DFT results

crystal  symmetry  functional  volume [A^3/atom]
ScPdAs  P6̄2m  r²SCAN  17.1
Zn₂NI  Pnma  HSE  20.1
LiH₂PO₄·H₂O  C2  r2SCAN+D4  9.9
Sr₂AgIn  Fm3̄m  r²SCAN  31.8